{"formula": "(1 0 0)-oriented W2GeSi3 surface", "sg": "Pmma, no. 51", "xc": "r2SCAN", "vacuum work function [eV]": 4.30}
{"formula": "intermetallic TiVFe2Ru4", "sg": "P4/mmm, no. 123", "xc": "r2SCAN", "density [g cm⁻³]": 9.42, "signed distance to the hull of all other phases (positive above) [meV per atom]": 19, "cohesion energy [eV per atom]": 5.78, "DOS at the Fermi level [per eV per atom]": 0.52}